compound, space group, theory, remark, result
Be₁₂Au, "I4/mmm, No. 139", r2SCAN, elastically unstable, elastic constant C11 275 GPa; elastic constant C12 61.4 GPa; elastic constant C13 44.5 GPa; elastic constant C33 255 GPa; elastic constant C44 -2.5 GPa; elastic constant C66 78.7 GPa
Al₅Ru₆Fe, "Immm, No. 71", r2SCAN, -, elastic constant C44 147 GPa; elastic constant C55 101 GPa; elastic constant C66 145 GPa
Y7Ga3N2, Cmmm, r2SCAN, elastically unstable, elastic constant C11 174 GPa; elastic constant C12 42.9 GPa; elastic constant C13 36.3 GPa; elastic constant C22 123 GPa; elastic constant C23 32.1 GPa; elastic constant C33 195 GPa
La2Ni16In, R3m, r2SCAN, -, elastic constant C11 247 GPa; elastic constant C12 111 GPa; elastic constant C13 94.5 GPa; elastic constant C33 273 GPa; elastic constant C44 54.8 GPa; elastic constant C14 -4.3 GPa
MgCr₃S₃O₂₄Se₃, "P1, No. 1", r2SCAN+U, -, elastic constant C45 -1.6 GPa; elastic constant C46 1.4 GPa; elastic constant C56 7.5 GPa
C₄H₈N₁₀O₄, "P2₁/c, No. 14", r2SCAN+rVV10, -, elastic constant C11 24.8 GPa; elastic constant C12 18.3 GPa; elastic constant C13 17.7 GPa; elastic constant C22 76.8 GPa; elastic constant C23 30.9 GPa; elastic constant C33 40.7 GPa
PbRe2O6, R-3m, r2SCAN, -, elastic constant C11 223 GPa; elastic constant C12 126 GPa; elastic constant C13 -10.2 GPa; elastic constant C33 425 GPa; elastic constant C44 49.2 GPa; elastic constant C14 1.9 GPa
Sc₃PdAg₃O₈, "C2/m, No. 12", r2SCAN, -, elastic constant C11 198 GPa; elastic constant C12 62.1 GPa; elastic constant C13 66.9 GPa; elastic constant C22 205 GPa; elastic constant C23 67.5 GPa; elastic constant C33 255 GPa
SnPd₆La, "P4/mmm, No. 123", r2SCAN, -, elastic constant C11 189 GPa; elastic constant C12 100 GPa; elastic constant C13 115 GPa; elastic constant C33 189 GPa; elastic constant C44 58.7 GPa; elastic constant C66 44.6 GPa
CaP₃, "C2/m, No. 12", r2SCAN, -, elastic constant C46 18.1 GPa
NiZn₄Se₅, "P1, No. 1", r2SCAN, -, elastic constant C45 -1.2 GPa; elastic constant C46 0.5 GPa; elastic constant C56 9.9 GPa
Ba2Mn2TiSi2O9(PO4), P-1, r2SCAN+U, -, elastic constant C24 1.8 GPa; elastic constant C25 1.8 GPa; elastic constant C26 0.9 GPa; elastic constant C34 -5.3 GPa; elastic constant C35 2.4 GPa; elastic constant C36 1.3 GPa
Hf2TiSe4, C2/m, r2SCAN, -, elastic constant C46 12.4 GPa
Nb₂Te₄O₁₃, "P1̄, No. 2", r2SCAN, -, elastic constant C44 43.5 GPa; elastic constant C55 37.8 GPa; elastic constant C66 24.1 GPa; elastic constant C14 1.2 GPa; elastic constant C15 8.3 GPa; elastic constant C16 3.4 GPa
La4NiIr, C2/m, r2SCAN, -, elastic constant C46 5.2 GPa
Ti₄N, "Cmmm, No. 65", r2SCAN, elastically unstable, elastic constant C11 218 GPa; elastic constant C12 124 GPa; elastic constant C13 95.2 GPa; elastic constant C22 289 GPa; elastic constant C23 58.3 GPa; elastic constant C33 285 GPa